First-principles data

| crystal | space group | case | method | remark | result |
|---|---|---|---|---|---|
| AlW5 | No. 65 | - | DFT-r2SCAN | doubtful: the average over energy may be far from the value at the Fermi level itself, and can even change the other way | density of states N(E) averaged over approximately E_F ± 0.2 eV 0.764 states/eV per atom |
| AgNdNi4 | No. 216 | - | PBEsol+SOC | - | density of states N(E) averaged over approximately E_F ± 0.2 eV 2.363 states/eV per atom; highest spin magnetic moment among all atomic sites 2.794 μ_B; highest atom-resolved orbital moment m_L in absolute value 2.904 μ_B |
| GaGe2InSr2Zn4 | No. 38 | - | DFT-HSE06 | - | density of states N(E) averaged over approximately E_F ± 0.2 eV 0.196 states/eV per atom |
| Al5Ni4Rh | No. 123 | - | DFT-r2SCAN | - | density of states N(E) averaged over approximately E_F ± 0.2 eV 0.374 states/eV per atom |
| NiV2 | No. 69 | -1% biaxial strain in the (010) plane | DFT-HSE06 | - | density of states N(E) averaged over approximately E_F ± 0.2 eV 0.668 states/eV per atom; average band velocity magnitude at E_F 4.550 10⁵ m/s; total energy per atom referenced to zero strain 2.453 meV atom⁻¹; mean in-plane normal stress in the tension-positive convention -3.057 GPa |
| MoRh | No. 123 | - | LDA (VWN) | - | density of states N(E) averaged over approximately E_F ± 0.2 eV 0.528 states/eV per atom; average band velocity magnitude at E_F 7.176 10⁵ m/s |
| LiPtZn | No. 107 | - | DFT-r2SCAN | - | density of states N(E) averaged over approximately E_F ± 0.2 eV 0.306 states/eV per atom; average band velocity magnitude at E_F 6.599 10⁵ m/s; polarization-averaged intraband plasma energy 5.917 eV; free-carrier plasma energy in the ab plane 4.941 eV; c-axis Drude plasma frequency 7.498 eV; direction-averaged resistivity scaling figure of merit (ρ_0λ) 11.42 10⁻¹⁶ Ω m² |
| Al4Ba2GeSi3 | No. 115 | - | HISS+SOC | - | density of states N(E) averaged over approximately E_F ± 0.2 eV 0.281 states/eV per atom |
| MoN2Ti | No. 141 | - | DFT-HSE06 | - | density of states N(E) averaged over approximately E_F ± 0.2 eV 0.469 states/eV per atom |
| InGa2N2As | Imm2 | -0.75% biaxial strain in the (001) plane | DFT-r2SCAN | - | density of states N(E) averaged over approximately E_F ± 0.2 eV 0.108 states/eV per atom; total energy per atom referenced to zero strain 0.872 meV atom⁻¹; mean in-plane normal stress in the tension-positive convention -1.132 GPa |
| MoNZr | No. 129 | - | DFT (LDA) | - | density of states N(E) averaged over approximately E_F ± 0.2 eV 0.431 states/eV per atom |
| Au4HfMn | No. 12 | - | DFT-r2SCAN | - | density of states N(E) averaged over approximately E_F ± 0.2 eV 0.318 states/eV per atom; spin polarization near E_F 21.09 %; highest spin magnetic moment among all atomic sites 4.363 μ_B |
| LiCo2Si | Fm-3m | - | DFT-r2SCAN | - | density of states N(E) averaged over approximately E_F ± 0.2 eV 0.388 states/eV per atom; average band velocity magnitude at E_F 5.390 10⁵ m/s |
| hcp Ir | No. 194 | - | vdW-DF3-opt1 | - | density of states N(E) averaged over approximately E_F ± 0.2 eV 1.191 states/eV per atom |
| AlBaSr2 | No. 99 | - | vdW-DF | - | density of states N(E) averaged over approximately E_F ± 0.2 eV 0.938 states/eV per atom; average band velocity magnitude at E_F 3.014 10⁵ m/s; polycrystalline shear modulus in the Voigt-Reuss-Hill approximation 8.80 GPa; Young's modulus (Voigt–Reuss–Hill average) 22.91 GPa; stiffness matrix element C11 33.23 GPa; stiffness matrix element C12 10.36 GPa |
| Ga3InP2Sb2 | No. 6 | - | AM05 | - | density of states N(E) averaged over approximately E_F ± 0.2 eV 0.036 states/eV per atom |
| CSi8Sn | No. 160 | - | DFT-r2SCAN | - | density of states N(E) averaged over approximately E_F ± 0.2 eV 0.097 states/eV per atom |
| Al3CuGa2Y3 | No. 189 | - | DFT-PBEsol | - | density of states N(E) averaged over approximately E_F ± 0.2 eV 0.410 states/eV per atom; polycrystalline shear modulus in the Voigt-Reuss-Hill approximation 61.84 GPa; Young's modulus (Voigt–Reuss–Hill average) 150.1 GPa; stiffness matrix element C11 150.1 GPa; stiffness matrix element C12 51.63 GPa; stiffness matrix element C13 57.71 GPa |
| Se2TaTe2W | No. 156 | - | DFT (LDA) | - | density of states N(E) averaged over approximately E_F ± 0.2 eV 0.527 states/eV per atom |
| Hf3N3Ti | No. 160 | - | DFT-HSE06 | - | density of states N(E) averaged over approximately E_F ± 0.2 eV 0.525 states/eV per atom |
| Al2Fe3Pb | No. 187 | - | r2SCAN+rVV10 | - | density of states N(E) averaged over approximately E_F ± 0.2 eV 0.449 states/eV per atom; spin polarization near E_F -23.85 %; highest spin magnetic moment among all atomic sites 2.266 μ_B |
| NbW4 | No. 139 | - | r2SCAN+SOC | - | density of states N(E) averaged over approximately E_F ± 0.2 eV 0.317 states/eV per atom |
| MgSb2 | No. 71 | - | DFT-PBEsol | - | density of states N(E) averaged over approximately E_F ± 0.2 eV 0.383 states/eV per atom; polycrystalline shear modulus in the Voigt-Reuss-Hill approximation 25.36 GPa; Young's modulus (Voigt–Reuss–Hill average) 66.12 GPa; isotropic Poisson ratio (VRH) 0.304; longitudinal sound speed in the polycrystalline material 3.939 km s⁻¹; aggregate shear-wave velocity V_S 2.092 km s⁻¹ |
| CuNbRu2W2 | No. 99 | - | DFT-r2SCAN | - | density of states N(E) averaged over approximately E_F ± 0.2 eV 0.929 states/eV per atom; polarization-averaged intraband plasma energy 6.379 eV; free-carrier plasma energy in the ab plane 7.158 eV; direction-averaged resistivity scaling figure of merit (ρ_0λ) 6.561 10⁻¹⁶ Ω m²; basal-plane ρλ 5.059 10⁻¹⁶ Ω m² |
| ZrAl3-type Pd3In | I4/mmm | +2% uniaxial strain along [001] | r2SCAN+SOC | - | density of states N(E) averaged over approximately E_F ± 0.2 eV 0.322 states/eV per atom; total energy per atom referenced to zero strain 1.428 meV atom⁻¹; tension-positive uniaxial stress 1.439 GPa |
| F2Fe2OSe2Sr2 | No. 139 | at 12 GPa | DFT-r2SCAN | - | density of states N(E) averaged over approximately E_F ± 0.2 eV 0.244 states/eV per atom; spin polarization near E_F -87.33 %; highest spin magnetic moment among all atomic sites 3.389 μ_B |
| Ni3Ti5 | No. 123 | - | HSEsol+SOC | - | density of states N(E) averaged over approximately E_F ± 0.2 eV 0.563 states/eV per atom |
| CMo2 | No. 164 | -1.5% biaxial strain in the (10-10) plane | DFT-r2SCAN | - | density of states N(E) averaged over approximately E_F ± 0.2 eV 0.449 states/eV per atom; average band velocity magnitude at E_F 6.673 10⁵ m/s; total energy per atom referenced to zero strain 10.11 meV atom⁻¹; mean in-plane normal stress in the tension-positive convention -8.994 GPa |
| Cu2MgSc | No. 225 | -2% biaxial strain in the (111) plane | WC | - | density of states N(E) averaged over approximately E_F ± 0.2 eV 0.687 states/eV per atom; average band velocity magnitude at E_F 4.832 10⁵ m/s |
| AsCu | No. 164 | - | DFT-HSE06 | - | density of states N(E) averaged over approximately E_F ± 0.2 eV 0.315 states/eV per atom; average band velocity magnitude at E_F 8.931 10⁵ m/s |
| AuPt2Sc3 | No. 123 | - | DFT-PBEsol | - | density of states N(E) averaged over approximately E_F ± 0.2 eV 0.650 states/eV per atom |
| B19 IrMo | - | - | DFT (LDA) | - | density of states N(E) averaged over approximately E_F ± 0.2 eV 0.670 states/eV per atom; average band velocity magnitude at E_F 5.793 10⁵ m/s |